First-principles data

According to r2SCAN, Sc₂NbAlB₈ in P6/mmm has a modulus of rigidity of 161 GPa, an E of 388 GPa, a Poisson ratio (ν) of 0.20, a density of 4.38 g/cm3, a bulk modulus −V(∂P/∂V) of 217 GPa and an A^U of 1.7.
At the r²SCAN+rVV10 level, Ba2OS in R-3m shows a calculated bandgap energy of 2.35 eV.